Within DFT (r2SCAN), sternbergite (AgFe2S3) (Cmce) is found to have an elastic constant (C44) of 5.9 GPa, an elastic constant (C55) of 10.8 GPa and an elastic constant (C66) of 21.2 GPa.

Ti6Ni7Ga16 (Fm-3m) was studied in DFT (r2SCAN), where its elastic constant (C11) equals 216 GPa, its elastic constant (C12) equals 97.1 GPa and its elastic constant (C44) equals 95.5 GPa.

Within DFT (r2SCAN), NbMnRuZn (F-43m) is found to have an elastic constant (C11) of 201 GPa, an elastic constant (C12) of 153 GPa and an elastic constant (C44) of 107 GPa.

Hf2TiNi3PdAs4 (Pm) was studied in DFT (r2SCAN), where its elastic constant (C44) equals 78.1 GPa, its elastic constant (C55) equals 68.0 GPa, its elastic constant (C66) equals 75.3 GPa, its elastic constant (C15) equals -3.5 GPa, its elastic constant (C25) equals 0.8 GPa and its elastic constant (C35) equals -13.0 GPa.

NbWMo2B4 (Amm2) was studied in DFT (r2SCAN), where its elastic constant (C11) equals 572 GPa, its elastic constant (C12) equals 195 GPa, its elastic constant (C13) equals 206 GPa, its elastic constant (C22) equals 536 GPa, its elastic constant (C23) equals 209 GPa and its elastic constant (C33) equals 542 GPa.

Within DFT (r2SCAN), Cr3CoAs4 (P2/m) is found to have an elastic constant (C11) of 163 GPa, an elastic constant (C12) of 71.2 GPa, an elastic constant (C13) of 81.0 GPa, an elastic constant (C22) of 184 GPa, an elastic constant (C23) of 83.2 GPa and an elastic constant (C33) of 180 GPa.

La4AgAl (P4/mmm) was studied in DFT (r2SCAN), where its elastic constant (C11) equals 62.8 GPa, its elastic constant (C12) equals 24.8 GPa, its elastic constant (C13) equals 27.9 GPa, its elastic constant (C33) equals 41.5 GPa, its elastic constant (C44) equals 30.1 GPa and its elastic constant (C66) equals 23.2 GPa.

Sr2Mg3H10 (C2/m) was studied in DFT (r2SCAN), where its elastic constant (C44) equals 36.6 GPa, its elastic constant (C55) equals 29.0 GPa, its elastic constant (C66) equals 31.8 GPa, its elastic constant (C15) equals -6.5 GPa, its elastic constant (C25) equals 1.6 GPa and its elastic constant (C35) equals 4.4 GPa.